* rhombohedral B2Ga2In3P7 (R3m): PET-OMAD-S (machine-learned potential) (remark: without LO-TO splitting) highest optical phonon frequency at Γ 706 cm⁻¹
* hexagonal CsRbSe4Y2 (P-6m2): r²SCAN (remark: without LO-TO splitting) highest optical phonon frequency at Γ 229 cm⁻¹
* L12 HfIr3: PBEsol (remark: without LO-TO splitting) highest optical phonon frequency at Γ 179 cm⁻¹
* TaVIr2O8 (Immm): PBEsol (remark: without LO-TO splitting) highest optical phonon frequency at Γ 802 cm⁻¹
* tetragonal AlHfIn2 (I-4m2): PBEsol (remark: without LO-TO splitting) highest optical phonon frequency at Γ 221 cm⁻¹
* TaAu (P4/nmm): PET-OMAD-S (machine-learned potential) (remark: without LO-TO splitting) highest optical phonon frequency at Γ 175 cm⁻¹
* orthorhombic Mg2STe2Zn (Imm2): PET-OMat-S (machine-learned potential) (remark: without LO-TO splitting) highest optical phonon frequency at Γ 311 cm⁻¹
* Na3Br2Cl (Cmcm): r²SCAN (remark: without LO-TO splitting) highest optical phonon frequency at Γ 230 cm⁻¹
* tetragonal BrCa2Sb (P4/mmm): MACE-MPA-0 (machine-learned potential) (remark: without LO-TO splitting) highest optical phonon frequency at Γ 185 cm⁻¹
* hexagonal RbSbZn (P-6m2): PET-MAD-S 1.6 (machine-learned potential) (remark: without LO-TO splitting) highest optical phonon frequency at Γ 204 cm⁻¹
* PoAlGaTe4 (I-4): r²SCAN (remark: without LO-TO splitting) highest optical phonon frequency at Γ 326 cm⁻¹
* rhombohedral AlCa4Ga2 (R-3m): HSE06 (remark: without LO-TO splitting) highest optical phonon frequency at Γ 231 cm⁻¹
* trigonal C2CsKPd (P3m1): MACE-MPA-0 (machine-learned potential) (remark: without LO-TO splitting) highest optical phonon frequency at Γ 1861 cm⁻¹
* PbGe2Si5 (Cm): PBEsol (remark: without LO-TO splitting) highest optical phonon frequency at Γ 490 cm⁻¹
* monoclinic Br2K (C2/m), biaxial ε∥ = +3%, (100) plane: PBEsol (remark: without LO-TO splitting) highest optical phonon frequency at Γ 210 cm⁻¹
* trigonal CaPb2S3 (P-3m1): r²SCAN (remark: without LO-TO splitting) highest optical phonon frequency at Γ 268 cm⁻¹